DFT results

chalcopyrite zinc silicon arsenide | r2SCAN+rVV10 | calculated energy gap: 1.35 eV; vs lab value: band gap 1.7 eV (chalcopyrite, 298 K)
Cd4MnTeSe4 (space group #82) | DFT-HSE06 | calculated direct gap Eg^dir: 1.48 eV | calculated energy gap including spin-orbit interaction: 1.35 eV
Cs3Bi7Se12 (space group #8) | DFT-HSE06 | calculated direct gap Eg^dir: 1.14 eV | calculated energy gap including spin-orbit interaction: 0.53 eV
Pb15Zr16ReO48 (space group #8) | DFT-r2SCAN (remark: the magnetic order is undecided) | net magnetic moment μ: 0.01 μB per atom